We ran transition-state theory on rev-vdW-DF2//r2SCAN+rVV10 on the reaction Ru(acac)2(CO)2 → Ru(acac)2(CO)* + CO (Ru(acac)2(CO)2 = bis(acetylacetonato)dicarbonylruthenium) at a full inhibitor layer of (dimethylamino)trimethylsilane (bound by SiMe3(NMe2) + H* → SiC3H9* + C2H7N; 2.8 per nm²) on a-SiO$_{2}$ slab with 4.1 surface OH per nm² (1.45 nm² cell, gas at 10 Pa) (remark: not checked against measurements; a higher saddle may lie on the way; from a constrained structure, not a true saddle; one patch of a glass that a learned potential made; the separated products may be too high; the slab has a lower form; with estimated vibrations) and found that its log10 of the net turnover frequency in s⁻¹ at 150 °C, neglecting competing reactions is -35.7, its log10 of the net turnover frequency in s⁻¹ at 250 °C, neglecting competing reactions is -29.6 and its log10 of the net turnover frequency in s⁻¹ at 350 °C, neglecting competing reactions is -25.4.
When the reaction N-H* + MoO2Cl2 → N-MoO2Cl* + HCl at a full inhibitor layer of CF3C2H4SH (bound by CF3C2H4SH + NH2* → C3H4SF3* + NH3; 3.4 per nm²) on amorphous Si$_{3}$N$_{4}$ film surface with NH$_{2}$ and NH site densities of 4.3 and 4.3 nm⁻², respectively (1.16 nm² cell, gas at 10 Pa) is calculated with transition-state theory on HSE06-D3(BJ)//r2SCAN+rVV10 (remark: not checked against measurements; an unconfirmed saddle; its edge-sharing tetrahedra may be unusually reactive; one patch of a glass that a learned potential made; the separated products may be too high; the slab has a lower form; with estimated vibrations), the log10 of the net turnover frequency in s⁻¹ at 250 °C, neglecting competing reactions is -8.8, the log10 of the net turnover frequency in s⁻¹ at 400 °C, neglecting competing reactions is -6.9 and the log10 of the net turnover frequency in s⁻¹ at 550 °C, neglecting competing reactions is -5.6.
When the reaction Si-H* + GeH4 → Si-GeH3* + H2 on dimerized (100) face of Si$_{0.5}$Ge$_{0.5}$ (2×1 reconstruction, every dimer atom singly H-terminated) (1.22 nm² cell, gas at 10 Pa) is calculated with transition-state theory on rev-vdW-DF2//r2SCAN+rVV10 (remark: this method missed its lab check on sticking probabilities; one random arrangement of the alloy; other bonds change too; with estimated vibrations), the log10 of the net turnover frequency in s⁻¹ at 150 °C, neglecting competing reactions is -20.3, the log10 of the net turnover frequency in s⁻¹ at 250 °C, neglecting competing reactions is -16.0, the log10 of the net turnover frequency in s⁻¹ at 350 °C, neglecting competing reactions is -13.0 and the log10 of the net turnover frequency in s⁻¹ at 450 °C, neglecting competing reactions is -10.8.
When the reaction [C5H14NSi]* + HfCp(NMe2)3 → NMe2* + [C5H14NSi]Hf(C5H5)(NMe2)2* (HfCp(NMe2)3 = (cyclopentadienyl)tris(dimethylamido)hafnium) at a full inhibitor layer of (dimethylamino)trimethylsilane (bound by SiMe3(NMe2) → SiC5H14N* + ½ H2; 2.0 per nm²) on W(110) (clean surface) (1.48 nm² cell, gas at 10 Pa) is calculated with transition-state theory on optB88-vdW//r2SCAN+rVV10 (remark: not checked against measurements; from a constrained structure, not a true saddle; the final products' energy is unknown; with estimated vibrations), the log10 of the net turnover frequency in s⁻¹ at 150 °C, neglecting competing reactions is -32.5, the log10 of the net turnover frequency in s⁻¹ at 250 °C, neglecting competing reactions is -27.7 and the log10 of the net turnover frequency in s⁻¹ at 350 °C, neglecting competing reactions is -24.3.
When the reaction O-H* + MoCl5 → O-MoCl4* + HCl at a full inhibitor layer of 3-hexyne (bound by hexyne + H* → C6H11*; 2.5 per nm²), less one molecule per cell, on a-HfO$_{2}$ slab with 6.7 surface OH per nm² (1.19 nm² cell, gas at 10 Pa) is calculated with transition-state theory on optB88-vdW//r2SCAN+rVV10 (remark: not checked against measurements; from a constrained structure, not a true saddle; one patch of a glass that a learned potential made; the true top may be higher; with estimated vibrations), the log10 of the net turnover frequency in s⁻¹ at 250 °C, neglecting competing reactions is 4.1, the log10 of the net turnover frequency in s⁻¹ at 400 °C, neglecting competing reactions is 4.1 and the log10 of the net turnover frequency in s⁻¹ at 550 °C, neglecting competing reactions is 4.0.
We ran transition-state theory on rev-vdW-DF2//r2SCAN+rVV10 on the reaction butanal → C4H7O* + H* (as an enolate) on Cu$_{2}$O(100) surface bearing 5.6 bridging OH groups per nm², representing the native oxide of copper (1.43 nm² cell, gas at 10 Pa) (remark: this method missed its lab check on sticking probabilities; a by-product's leaving isn't counted; a lower path may exist; the product can fall back, so it assumes a further step that takes 1 s; with estimated vibrations) and found that its log10 of the net turnover frequency in s⁻¹ at 150 °C, neglecting competing reactions is -12.6, its log10 of the net turnover frequency in s⁻¹ at 250 °C, neglecting competing reactions is -12.9, its log10 of the net turnover frequency in s⁻¹ at 350 °C, neglecting competing reactions is -13.2 and its log10 of the net turnover frequency in s⁻¹ at 450 °C, neglecting competing reactions is -13.3.
When the reaction [CH3O3S]* + MoCl5 → Cl* + [CH3O3S]MoCl4 at a full inhibitor layer of methanesulfonic acid (bound by MeSO3H + OH* → CH3SO3* + H2O; 3.6 per nm²), less one molecule per cell, on a-Al$_{2}$O$_{3}$ slab with 7.2 surface OH per nm² (1.11 nm² cell, gas at 10 Pa) is calculated with transition-state theory on HSE06-D3(BJ)//r2SCAN+rVV10 (remark: not checked against measurements; from a constrained structure, not a true saddle; in the adsorbed product the ligand only bridges to the surface; one patch of a glass that a learned potential made; the slab has a lower form; with estimated vibrations), the log10 of the net turnover frequency in s⁻¹ at 250 °C, neglecting competing reactions is -1.9, the log10 of the net turnover frequency in s⁻¹ at 400 °C, neglecting competing reactions is -0.3 and the log10 of the net turnover frequency in s⁻¹ at 550 °C, neglecting competing reactions is 0.5.
When the reaction SiH(NMe2)3 → Si(NMe2)3* + H* (SiH(NMe2)3 = tris(dimethylamino)silane) at a full inhibitor layer of aniline (bound by aniline → C6H6N* + ½ H2; 1.9 per nm²), less one molecule per cell, on Ru(0001) (clean surface) (1.57 nm² cell, gas at 10 Pa) is calculated with transition-state theory on optB88-vdW//r2SCAN+rVV10 (remark: not checked against measurements; an upper limit; with estimated vibrations), the log10 of the net turnover frequency in s⁻¹ at 150 °C, neglecting competing reactions is 4.3, the log10 of the net turnover frequency in s⁻¹ at 250 °C, neglecting competing reactions is 4.3 and the log10 of the net turnover frequency in s⁻¹ at 350 °C, neglecting competing reactions is 4.2.
When the reaction Mo(CO)6 → Mo(CO)5* + CO* on Pt(111) (clean surface) (1.07 nm² cell, gas at 10 Pa) is calculated with transition-state theory on optB88-vdW//r2SCAN+rVV10 (remark: r2SCAN+rVV10 missed its lab check on sticking probabilities; a lower, reacted state exists; its electronic state is in doubt), the log10 of the net turnover frequency in s⁻¹ at 150 °C, neglecting competing reactions is 4.2, the log10 of the net turnover frequency in s⁻¹ at 250 °C, neglecting competing reactions is 4.2, the log10 of the net turnover frequency in s⁻¹ at 350 °C, neglecting competing reactions is 4.1 and the log10 of the net turnover frequency in s⁻¹ at 450 °C, neglecting competing reactions is 4.1.
We ran transition-state theory on rev-vdW-DF2//r2SCAN+rVV10 on the reaction [C2H5S]* + MoCl5 → Cl* + [C2H5S]MoCl4 at a full inhibitor layer of ethanethiol (bound by EtSH → C2H5S* + ½ H2; 5.9 per nm²) on Mo(110) (clean surface) (1.54 nm² cell, gas at 10 Pa) (remark: not checked against measurements; each molecule is taken to wait as the bound ion; from a constrained structure, not a true saddle; the adsorbed precursor is ionized, so this holds only at about one per cell; the products lie above the transition state; the top may be a constrained point on the way into the layer; with estimated vibrations) and found that its log10 of the net turnover frequency in s⁻¹ at 250 °C, neglecting competing reactions is -3.3, its log10 of the net turnover frequency in s⁻¹ at 400 °C, neglecting competing reactions is 0.2 and its log10 of the net turnover frequency in s⁻¹ at 550 °C, neglecting competing reactions is 1.5.
When the reaction Ru(C6H6)(chd) → Ru(chd)* + C6H6* (Ru(C6H6)(chd) = (benzene)(1,3-cyclohexadiene)ruthenium) at a full inhibitor layer of acetylacetone (enol) (bound by Hacac → C5H7O2* + ½ H2; 3.4 per nm²) on bare TiN(100) slab (1.78 nm² cell, gas at 10 Pa) is calculated with transition-state theory on r2SCAN+rVV10 (remark: not checked against measurements; a structure isn't fully relaxed; a surface atom is drawn up, over an unknown barrier; from a constrained structure, not a true saddle; its electronic state is in doubt; the final products' energy is unknown; with estimated vibrations), the log10 of the net turnover frequency in s⁻¹ at 150 °C, neglecting competing reactions is -64.3, the log10 of the net turnover frequency in s⁻¹ at 250 °C, neglecting competing reactions is -52.2 and the log10 of the net turnover frequency in s⁻¹ at 350 °C, neglecting competing reactions is -44.0.
When the reaction Si-H* + Hf(MeCp)2Me(OMe) → Si-Hf(MeCp)2(OMe)* + CH4 (Hf(MeCp)2Me(OMe) = methoxo(methyl)bis(methylcyclopentadienyl)hafnium) on H-terminated Si(100)-(2×1), one H per surface dimer atom (1.18 nm² cell, gas at 10 Pa) is calculated with transition-state theory on rev-vdW-DF2//r2SCAN+rVV10 (remark: this method missed its lab check on sticking probabilities; with estimated vibrations), the log10 of the net turnover frequency in s⁻¹ at 150 °C, neglecting competing reactions is -10.1, the log10 of the net turnover frequency in s⁻¹ at 250 °C, neglecting competing reactions is -8.5, the log10 of the net turnover frequency in s⁻¹ at 350 °C, neglecting competing reactions is -7.3 and the log10 of the net turnover frequency in s⁻¹ at 450 °C, neglecting competing reactions is -6.5.
We ran transition-state theory on optB88-vdW//r2SCAN+rVV10 on the reaction MoCl4* + H2 → MoHCl3* + HCl on amorphous TiO$_{2}$ with 4.1 OH per nm² plus the O-MoCl$_{4}$* groups left by O-H* + MoCl$_{5}$ → O-MoCl$_{4}$* + HCl (1.46 nm² cell, gas at 10 Pa) (remark: not checked against measurements; one patch of a glass that a learned potential made) and found that its log10 of the net turnover frequency in s⁻¹ at 150 °C, neglecting competing reactions is -13.8, its log10 of the net turnover frequency in s⁻¹ at 250 °C, neglecting competing reactions is -10.1, its log10 of the net turnover frequency in s⁻¹ at 350 °C, neglecting competing reactions is -7.6 and its log10 of the net turnover frequency in s⁻¹ at 450 °C, neglecting competing reactions is -5.8.
We ran transition-state theory on r2SCAN+rVV10 on the reaction N-H* + MoO2Cl2 → N-MoO2Cl* + HCl on AlN(0001), with NH2 on three in four of the top Al atoms and NH3 on the rest (1.00 nm² cell, gas at 10 Pa) (remark: this method missed its lab check on sticking probabilities; a higher saddle may lie on the way; a lower path may exist; includes a surface proton's move; other bonds change too; the adsorbed by-product has given its proton to another atom; the polar slab has an unscreened field; the saddle may be that of another motion) and found that its log10 of the net turnover frequency in s⁻¹ at 150 °C, neglecting competing reactions is -1.0, its log10 of the net turnover frequency in s⁻¹ at 250 °C, neglecting competing reactions is -1.2, its log10 of the net turnover frequency in s⁻¹ at 350 °C, neglecting competing reactions is -1.3 and its log10 of the net turnover frequency in s⁻¹ at 450 °C, neglecting competing reactions is -1.3.
When the reaction Ru(EtCp)2 → C14H17Ru* + H* (by C-H scission, and then H2O leaves to the gas; Ru(EtCp)2 = bis(ethylcyclopentadienyl)ruthenium) at a full inhibitor layer of acetylacetone (enol) (bound by Hacac + OH* → C5H7O2* + H2O; 2.8 per nm²), less one molecule per cell, on wurtzite CoO(0001) with 5.7 bridging OH per nm² (a model of cobalt's native oxide) (1.40 nm² cell, gas at 10 Pa) is calculated with transition-state theory on r2SCAN+rVV10 (remark: not checked against measurements; an unconfirmed saddle; with estimated vibrations), the log10 of the net turnover frequency in s⁻¹ at 150 °C, neglecting competing reactions is -10.3, the log10 of the net turnover frequency in s⁻¹ at 250 °C, neglecting competing reactions is -7.7 and the log10 of the net turnover frequency in s⁻¹ at 350 °C, neglecting competing reactions is -6.0.